First-principles data

formula & space group & system & functional & remark & result \\
\hline
3-atom Rh nucleus on F-covered α-Al2O3(0001) with an areal density of 15.3 bridging F atoms per nm² & - & lowest-energy structure lying parallel to the surface & r2SCAN+rVV10 & the flat form may be barely stable, or a saddle & min. d(Rh–Rh), intracluster 2.34 Å; nearest-neighbor distance to a surface F atom 3.35 Å; q_B(cluster) 0.08 e; m_s of the cluster (Hirshfeld, net) 3.0 μB; binding energy of the cluster to the surface, relative to the free cluster in the same frozen geometry (positive if bound) 0.38 eV \\
slab model of the monoclinic HfO2 (001) surface (P21/c, free-standing, 6 cation layers) & - & clean slab with optimized in-plane lattice vectors, areas as cleaved & HSE06 on r2SCAN+rVV10 geometries & not checked against measurements; the k-mesh can miss a band edge & electron affinity from the bulk CBM, averaged over both surfaces 3.13 eV \\
(2×1)-reconstructed Si0.5Ge0.5(001) surface terminated with hydrogen except at the reaction site & - & band of the antisymmetric deformation of SiH3 bonded to Si (4 modes per cell) at the reacting site after the step Si2H6(g) → SiH3* + SiH3* (at the two atoms of one dimer (bare Si and bare Si)), cell area 2.5 nm² & r2SCAN+rVV10 & not checked against measurements; this method's intensities are noisy on Si and Ge, and weak ones by twofold or more; the product may have lower forms & integrated IR absorption intensity per cell, polarised along the surface normal 4.3 km/mol \\
the gas-phase dissociation Ni(CO)3(OH2) → Ni(CO)3 + H2O & - & - & PBE0-D3(BJ)//ωB97X-D3(BJ) & not checked against measurements & bond dissociation energy D_0 0.19 eV \\
Ga2O3 in the amorphous state & - & O atom (bonded to 3 Ga; 3.40 Å from the defect) at an O vacancy (charge +2; the missing O was bonded to 4 Ga; nearest metals Ga at 2.1 Å, Ga at 2.2 Å, Ga at 2.3 Å, Ga at 2.4 Å and Ga at 3.3 Å) & DFT (r2SCAN) & such values missed their lab check; a learned potential made the glass & C_Q(¹⁷O) 3.36 MHz; quadrupolar asymmetry parameter η_Q 0.24 \\
Y/Ta co-doped tetragonal Hf0.5Zr0.5O2 (P42/nmc) with 6.25% Y and 6.25% Ta on the cation sites & - & fully relaxed, single Hf14Zr14Y2Ta2O64 SQS & r2SCAN+rVV10 & - & mean Z* of Y 4.01 e; mean Z* of Hf 5.31 e; mean Z* of Zr 5.41 e; mean Z* of Ta 6.12 e; mean Z* of O -2.66 e \\
a-SiO2 (4.1 OH/nm²) & - & reaction Ru(acac)2(CO)2 → Ru(acac)2(CO)* + CO (Ru(acac)2(CO)2 = bis(acetylacetonato)dicarbonylruthenium), surface cell area 1.45 nm², p = 10 Pa & transition-state theory on HSE06-D3(BJ)//r2SCAN+rVV10 & r2SCAN+rVV10 missed its lab check on sticking probabilities; one patch of a glass that a learned potential made; the slab has a lower form; with estimated vibrations & log10 of the first-order rate constant for reaction of the adsorbed species, in s⁻¹, at 250 °C -5.3 \\
SiCl4 on a Si(100)-(2×1) slab whose dimer atoms each carry one Cl & - & associative (non-dissociative) adsorption at 0.85 nm⁻² & CCSD(T)-corrected RPA+rSE//r2SCAN+rVV10 & not checked against measurements & E_ad (negative values indicate attraction to the surface) -0.28 eV \\
the reaction acac* + NH3* → Hacac* + NH2* on Co(0001) & - & Hacac: acetylacetone (enol), acac: acetylacetonate & rev-vdW-DF2 & this method missed its lab check & activation energy relative to the separately adsorbed reactants 1.02 eV \\
P-doped silica glass (PSG, atomic P/Si = 1/8, Si32P4O74 supercell) & - & one H2 molecule, saddle-point configuration at one model cell's migration bottleneck, inside a ring containing 9 Si, 1 P and 10 O, centre 2.13 Å from the nearest atom of the guest-free glass, minimum guest–host distance 2.35 Å (H–O) & r2SCAN+rVV10 & the glass is a bond-switching model & total Bader charge of the molecule 0.00 e; molecular bond distance d_mol 0.743 Å; largest single-atom displacement of the glass network 0.35 Å; energy cost of deforming the glass 0.14 eV \\
S substituting for Ti at the coincidence interface of C54 TiSi2(001) with Ta-terminated WC-type TaN(0001) & - & one solute atom per 1.38 nm², matched at 7:19 surface cells, rotated by 4.2°, TaN strained by -1.2% and -1.8%, with a the shortest axis and c the longest & DFT (r2SCAN) & not checked against measurements; an idealized interface, with no sites tried inside the TaN; the host has moments that may be an artifact; the conductor would break within itself first & surface segregation energy of a substitutional solute from bulk TiSi2 onto the TiSi2 fracture surface (< 0 when bound) -5.37 eV \\
Cu2O(100) with 5.6 bridging OH per nm² (a model of copper's native oxide), carrying the product of Ru(EtCp)2 → C14H17Ru* + H* (by C-H scission, and then H2O leaves to the gas, taking the surface's OH with it) & - & H2 adsorbed, 1.43 nm² cell, gas at 10 Pa & transition-state theory on optB88-vdW//r2SCAN+rVV10 & not checked against measurements; the precursor's own reaction is doubtful; the reference surface relaxed to a lower form & common logarithm of the fraction of sites occupied by the intact molecule at equilibrium at 250 °C, disregarding reactions -7.6 \\
gold & Fm-3m & Co-vacancy complex, most stable configuration on the diffusion path & DFT-PBEsol & a rival form or path lies close; this method missed its lab check & Ω_rel -12.0 Å³ \\
aqueous cleavage of the Ti-N bond of Ti(NH2)3-NHTi(NH2)3 (a cluster model of a nitrogen-rich nitride of Ti) by HO2⁻ (keeping its O-O bond) & - & extra explicit H2O: 3, etchant: 1 mol/L, pathway: direct, no adduct & r2SCAN-D4/SMD//B3LYP-D4 & this method missed its lab check; includes the metal's uptake of water; the metal may hold too few waters; forms with a further bridge, which can be much lower, were left out & free energy of the pre-reaction complex with respect to the isolated reactants at 25 °C -283.2 kJ/mol; Gibbs free energy of the transition state (Ti–O formation, Ti–N cleavage) relative to the separated reactants at 25 °C -263.3 kJ/mol; free energy of the product complex with respect to the isolated reactants at 25 °C -331.2 kJ/mol \\
bare W(110) & - & Mo(C6H6)2 adsorbed on a full inhibitor layer of acetylacetone (enol) (bound by Hacac → C5H7O2* + ½ H2; 2.7 per nm²), 1.48 nm² cell, gas at 10 Pa & transition-state theory on optB88-vdW//r2SCAN+rVV10 & not checked against measurements; a structure isn't fully relaxed; with estimated vibrations & common logarithm of the fraction of sites occupied by the intact molecule at equilibrium at 250 °C, disregarding reactions -6.0 \\
gas-phase dissociative electron attachment e⁻ + SeMe(iPr) → SeMe + iPr⁻ & - & - & CCSD(T)//ωB97X-D3(BJ) & not checked against measurements & thermodynamic threshold (T = 0 K) 2.79 eV \\